DFT results

uncoated TiN(100) substrate, ordered monolayer of the carboxylic acid C19H38O2 (R-COOH → RCOO* + ½ H2, R = octadecyl), surface density 3.74 molecules per nm², 1 in each cell by BEEF-vdW on rev-vdW-DF2 geometries (remark: not checked against measurements) -> monolayer formation energy per molecule from the uncoated substrate and the vapor (negative values favorable) -3.37 eV, surface work function prior to functionalisation 3.15 eV
MoS₂, Mo PKA, 2H phase, one run with a 42.8 eV PKA bonded to 6 S atoms, 150-atom cell at 0 K, r2SCAN+rVV10 lattice constants, PKA launched ~3° off [1̄010] and 38° from the vector to a bonded neighbour, aimed 1.5 Å wide of the S atom 1.9 Å in front by r2SCAN molecular dynamics (remark: may depend on what counts as a vacant site) -> number of molybdenum vacancies remaining 0.00, number of sulfur vacancies remaining 0.00